DFT results

BaTl8 (I4/mmm), (301) surface
functional: r2SCAN+rVV10
work function: 3.5 eV

tetragonal SrCdAl3(100) (I-4m2)
functional: r2SCAN
work function: 3.8 eV

tetragonal MnIrAl2(102) (P4/mmm)
functional: r2SCAN
work function: 4.6 eV

Fe4Pt5 (I4/mmm), (100) surface
functional: r2SCAN
work function: 4.6 eV

Ti5Hg2C3 (R-3m), (01-18) surface
functional: r2SCAN
work function: 3.5 eV

tetragonal LiRh3Zn4(101) (I4/mmm)
functional: r2SCAN
work function: 4.0 eV

trigonal Ti9O2N4(11-22) (P-3c1)
functional: r2SCAN
work function: 3.7 eV

orthorhombic ZrRhP(112) (Pnma)
functional: r2SCAN
work function: 4.0 eV

monoclinic Pd4AuB(11-1) (C2/m)
functional: r2SCAN
work function: 5.0 eV

A15 Nb3Os (Pm-3n), (321) surface
functional: r2SCAN
work function: 3.8 eV

monoclinic Pd6B(13-3) (C2/c)
functional: r2SCAN
work function: 5.0 eV

Zr6ZnGa (Pm-3), (221) surface
functional: r2SCAN
work function: 3.6 eV

orthorhombic Co2Ge(100) (Pnma)
functional: RPBE
work function: 4.4 eV

ZrNb2C2 (Immm), (103) surface
functional: r2SCAN
work function: 3.8 eV

tetragonal TaCuAl2(111) (P4/mmm)
functional: r2SCAN
work function: 4.6 eV

orthorhombic Ti3AlN(010) (Cmcm)
functional: r2SCAN
work function: 4.0 eV

Sc2Pt (Pnma), (010) surface
functional: r2SCAN
work function: 3.5 eV

orthorhombic CaPdCu(210) (Pnma)
functional: r2SCAN
work function: 3.4 eV

orthorhombic MnCoB3(170) (Cmcm)
functional: r2SCAN
work function: 4.9 eV

cubic Y3InN(110) (Pm-3m)
functional: r2SCAN
work function: 2.7 eV

trigonal Cr5Si(10-12) (P-3m1)
functional: r2SCAN
work function: 3.8 eV

cubic CoAl2(111) (Fd-3m), NM calculation
functional: r2SCAN
work function: 3.7 eV

orthorhombic YGe2(021) (Cmcm)
functional: r2SCAN
work function: 4.1 eV

tetragonal Ca2Pt7InP3(116) (I-4m2)
functional: r2SCAN
work function: 4.4 eV